We ran HSE06 on Li replacing Al (Li_Al) in 2H-aluminum nitride (q = -1, S = 1/2, approximately C_3v symmetry) and found that its spin population summed over all Al atoms is 0.00 electrons, its spin population summed over all Li atoms is 0.02 electrons and its spin population summed over all N atoms is 0.98 electrons.
When the Si–Y complex (Si_Al–Y_Al) in alpha-alumina in R3̄c (defect charge 0, electron spin 1/2, point symmetry ~C3) is calculated with PBEsol on HSE06 geometries (remark: this charge is never the stable one), the spin population summed over all Al atoms is 0.03 electrons, the spin population summed over all O atoms is 0.46 electrons, the spin population summed over all Si atoms is 0.44 electrons and the spin population summed over all Y atoms is 0.06 electrons.